Computed values

1. ditungsten carbide (W2C) [P-31m, #162], N_i, N kicks out one C and occupies its site, NH3 and H2 partial pressures of 1 bar each, neglecting compound formation: r2SCAN+rVV10 on rescaled r2SCAN geometries (remark: not checked against measurements; the lowest interstitial has a host atom off its site, which may take a high barrier to reach; in the undisturbed crystal it would dissolve less, bind to vacancies more strongly and perhaps move faster) log10 of the solubility in N atoms per host atom (100 °C) -18.6, log10 of the solubility in N atoms per host atom (400 °C) -9.7, log10 of the solubility in N atoms per host atom (800 °C) -5.4
2. hafnium diboride (HfB2) [P6/mmm, #191], N_i, p(N2) = 1 bar, compound formation neglected: r²SCAN (remark: not checked against measurements) log10 of the solubility in N atoms per host atom (100 °C) -54.4, log10 of the solubility in N atoms per host atom (400 °C) -32.0, log10 of the solubility in N atoms per host atom (800 °C) -21.6
3. VSi2 [P6222], interstitial N, under 1 bar each of NH3 and H2, if no compound forms: RPBE on rescaled r2SCAN geometries (remark: not checked against measurements) log10 of the solubility in N atoms per host atom (100 °C) -34.6, log10 of the solubility in N atoms per host atom (400 °C) -18.8, log10 of the solubility in N atoms per host atom (800 °C) -11.2